Calculated properties

Calculations on a shorted HfO$_2$-based FeCAP (Pca21 phase, (111) orientation) with VN(111) electrodes terminated by vanadium (6-cation-layer film, NaCl-type VN coherently strained to it, single domain, atomically abrupt interfaces, cubic fluorite as the polarization reference) with r2SCAN+rVV10 (remark: not checked against measurements; the electrode is strained by up to 7.3%; an electrode reconstructed) yield an out-of-plane polarization in the film's middle as a share of the bulk's of 104 %.
Calculations on a shorted HfO$_2$-based FeCAP (Pca21 phase, (111) orientation) with CoSi$_2$(111) electrodes terminated by silicon (6 cation layers thick, fluorite-type CoSi$_2$ strained to match the film, abrupt interfaces, single domain, polarization relative to cubic fluorite) with r2SCAN+rVV10 (remark: not checked against measurements; the electrode is strained by up to 5.3%) yield an out-of-plane polarization in the film's middle as a share of the bulk's of 110 %.
With r2SCAN+rVV10, we obtain for tetragonal (P4mm) PbZr$_{0.5}$Ti$_{0.5}$O$_3$(001) sandwiched between short-circuited Al(001) electrodes (17 cation planes thick, ending in PbO, ordered alloy, fcc Al strained to fit the film, abrupt single-domain model) (remark: not checked against measurements; an electrode reconstructed) an out-of-plane polarization in the film's middle as a share of the bulk's of 94 %.
Calculations on a PbTiO$_3$(001) thin-film capacitor (polar tetragonal P4mm phase) with TiN(001) electrodes at zero bias (short circuit) (17 cation planes thick, ending in TiO2, rock-salt TiN strained to fit the film, abrupt single-domain model) with r2SCAN+rVV10 (remark: not checked against measurements; the electrode is strained by up to 8.1%; carriers spilled into the film in r2SCAN+rVV10, so barriers and fields reflect a pinned band edge, not the interface) yield an out-of-plane polarization in the film's middle as a share of the bulk's of 87 %.
With r2SCAN+rVV10, we obtain for a shorted capacitor of wurtzite GaN (0001) between Ru(0001) electrodes (8 cation planes thick, hcp Ru strained to fit the film, abrupt single-domain model) (remark: not checked against measurements) an out-of-plane polarization in the film's middle as a share of the bulk's of 101 %.
Calculations on a shorted capacitor of polar (Pca21) Hf0.5Zr0.5O2 (001) between Mo(110) electrodes (8 cation planes thick, ordered alloy, bcc Mo strained to fit the film, abrupt single-domain model, polarization counted from cubic fluorite, with 1/2 O added and 1/2 H added for each outermost cation at its top interface, polarized toward the top interface) with r2SCAN+rVV10 (remark: not checked against measurements) yield an out-of-plane polarization in the film's middle as a share of the bulk's of 98 %.
Calculations on a wurtzite-phase AlN(0001) layer between two molybdenum (110) contacts held at the same potential (6 cation layers thick, bcc Mo strained to match the film, abrupt interfaces, single domain) with r2SCAN+rVV10 (remark: not checked against measurements; the film is so thin that its interfaces distort its middle) yield an out-of-plane polarization in the film's middle as a share of the bulk's of 102 %.
Calculations on a shorted capacitor of wurtzite GaN (0001) between WSi2(110) electrodes (8 cation planes thick, tetragonal WSi2 strained to fit the film, abrupt single-domain model) with r2SCAN+rVV10 (remark: not checked against measurements; the electrode is strained by up to 6.1%; an electrode reconstructed) yield an out-of-plane polarization in the film's middle as a share of the bulk's of 101 %.
Calculations on a shorted Hf$_{0.5}$Zr$_{0.5}$O$_2$-based FeCAP (Pca21 phase, (111) orientation) with CoSi$_2$(111) electrodes terminated by silicon (ordered-alloy film of 6 cation layers, fluorite-structure CoSi$_2$ strained to the film lattice, monodomain with sharp interfaces, polarization relative to the cubic fluorite phase) with r2SCAN+rVV10 (remark: not checked against measurements) yield an out-of-plane polarization in the film's middle as a share of the bulk's of 102 %.
With r2SCAN+rVV10, we obtain for a wurtzite AlN(0001) capacitor with shorted RhAl(110) electrodes (8 cation layers thick, CsCl-type RhAl strained to match the film, abrupt interfaces, single domain) (remark: not checked against measurements; the electrode is strained by up to 6.4%) an out-of-plane polarization in the film's middle as a share of the bulk's of 100 %.
Calculations on tetragonal (P4mm) BaTiO$_3$(001) sandwiched between SrO-terminated SrRuO$_3$(001) electrodes under short-circuit conditions (single-domain TiO$_2$-terminated slab at -2.2% biaxial misfit strain, 17 cation layers thick, cubic perovskite SrRuO$_3$ constrained to the slab's in-plane lattice, abrupt contacts) with r2SCAN+rVV10 (remark: not checked against measurements; a band edge is near the Fermi level in r2SCAN+rVV10, so carriers may spill into the film) yield an out-of-plane polarization in the film's middle as a share of the bulk's of 78 %.
Calculations on wurtzite GaN(0001) sandwiched between short-circuited Ti-terminated TiB$_2$(0001) electrodes (8 cation layers thick, AlB$_2$-type TiB$_2$ strained to match the film, abrupt interfaces, single domain) with r2SCAN+rVV10 (remark: not checked against measurements; the electrode is strained by up to 5.2%; carriers spilled into the film in r2SCAN+rVV10, so barriers and fields reflect a pinned band edge, not the interface) yield an out-of-plane polarization in the film's middle as a share of the bulk's of 102 %.
Calculations on a wurtzite-phase GaN(0001) layer between two palladium (111) contacts held at the same potential (idealized single-domain stack with sharp interfaces, film of 8 cation planes, its in-plane lattice imposed on cubic close-packed Pd) with r2SCAN+rVV10 (remark: not checked against measurements) yield an out-of-plane polarization in the film's middle as a share of the bulk's of 100 %.
Calculations on a wurtzite-phase GaN(0001) layer between two molybdenum (110) contacts held at the same potential (8 cation layers thick, bcc Mo strained to match the film, abrupt interfaces, single domain) with r2SCAN+rVV10 (remark: not checked against measurements; a band edge is near the Fermi level in r2SCAN+rVV10, so carriers may spill into the film) yield an out-of-plane polarization in the film's middle as a share of the bulk's of 102 %.
With r2SCAN+rVV10, we obtain for a thin-film Al$_{0.67}$Sc$_{0.33}$N(0001) capacitor (wurtzite phase, SrO-terminated SrMoO$_3$(001) electrodes, short-circuited) (8 cation planes thick, ordered alloy with zigzag chains of the rarer cation, cubic perovskite SrMoO3 strained to fit the film, abrupt single-domain model) (remark: not checked against measurements; an electrode reconstructed; carriers spilled into the film in r2SCAN+rVV10, so barriers and fields reflect a pinned band edge, not the interface) an out-of-plane polarization in the film's middle as a share of the bulk's of 66 %.
Calculations on a shorted capacitor of tetragonal (P4mm) BaTiO3 (001) between VN(001) electrodes (17 cation planes thick, ending in BaO, rock-salt VN strained to fit the film, abrupt single-domain model) with r2SCAN+rVV10 (remark: not checked against measurements; carriers spilled into the film in r2SCAN+rVV10, so barriers and fields reflect a pinned band edge, not the interface) yield an out-of-plane polarization in the film's middle as a share of the bulk's of 112 %.
With r2SCAN+rVV10, we obtain for a shorted capacitor of wurtzite Al0.67Sc0.33N (0001) between Nb-ended NbN(111) electrodes (8 cation planes thick, ordered alloy with zigzag chains of the rarer cation, rock-salt NbN strained to fit the film, abrupt single-domain model) (remark: not checked against measurements; the electrode is strained by up to 5.0%) an out-of-plane polarization in the film's middle as a share of the bulk's of 96 %.
Calculations on a shorted capacitor of polar (Pca21) Hf0.5Zr0.5O2 (111) between Ru(0001) electrodes (6 cation planes thick, ordered alloy, at +1% biaxial strain, hcp Ru strained to fit the film, abrupt single-domain model, polarization counted from cubic fluorite) with r2SCAN+rVV10 (remark: not checked against measurements) yield an out-of-plane polarization in the film's middle as a share of the bulk's of 110 %.
Calculations on an MFM capacitor of tetragonal (P4mm) PbTiO$_3$ (001) with its Rh-terminated RhAl(001) top and bottom electrodes shorted (TiO$_2$-terminated film of 17 cation planes, RhAl electrodes (CsCl structure) coherently strained to the film, sharp interfaces, monodomain) with r2SCAN+rVV10 (remark: not checked against measurements; the electrode is strained by up to 7.8%; carriers spilled into the film in r2SCAN+rVV10, so barriers and fields reflect a pinned band edge, not the interface) yield an out-of-plane polarization in the film's middle as a share of the bulk's of 82 %.
With r2SCAN+rVV10, we obtain for a zero-bias junction of FE Hf$_{0.5}$Zr$_{0.5}$O$_2$(001) (Pca2_1) with O-terminated IrO$_2$(100) on both sides (8 cation planes thick, ordered alloy, rutile IrO2 strained to fit the film, abrupt single-domain model, polarization counted from cubic fluorite) (remark: not checked against measurements; the film became distorted at an interface) an out-of-plane polarization in the film's middle as a share of the bulk's of 58 %.
Calculations on tetragonal (P4mm) PbTiO$_3$(001) sandwiched between SrO-terminated SrRuO$_3$(001) electrodes under short-circuit conditions (17 cation planes thick, ending in TiO2, cubic perovskite SrRuO3 strained to fit the film, abrupt single-domain model, with Al in place of all the outermost cations at its top interface, polarized toward the top interface) with r2SCAN+rVV10 (remark: not checked against measurements; carriers spilled into the film in r2SCAN+rVV10, so barriers and fields reflect a pinned band edge, not the interface) yield an out-of-plane polarization in the film's middle as a share of the bulk's of 85 %.
With r2SCAN+rVV10, we obtain for tetragonal (P4mm) KNbO$_3$(001) sandwiched between short-circuited Au(001) electrodes (17 cation planes thick, ending in KO, fcc Au strained to fit the film, abrupt single-domain model) (remark: not checked against measurements; a band edge is near the Fermi level in r2SCAN+rVV10, so carriers may spill into the film) an out-of-plane polarization in the film's middle as a share of the bulk's of 85 %.
Calculations on a wurtzite-phase Al$_{0.67}$Sc$_{0.33}$N(0001) layer between two platinum (111) contacts held at the same potential (8 cation planes thick, ordered alloy with zigzag chains of the rarer cation, fcc Pt strained to fit the film, single domain, with 1 N added for each outermost cation at its top interface, polarized toward the top interface) with r2SCAN+rVV10 (remark: not checked against measurements) yield an out-of-plane polarization in the film's middle as a share of the bulk's of 99 %.
Calculations on a zero-bias junction of FE ZrO$_2$(001) (Pca2_1) with B-terminated ZrB$_2$(0001) on both sides (single-domain film of 8 cation layers, sharp interfaces, ZrB$_2$ (AlB$_2$ structure) strained to the film lattice, P relative to cubic fluorite) with r2SCAN+rVV10 (remark: not checked against measurements) yield an out-of-plane polarization in the film's middle as a share of the bulk's of 112 %.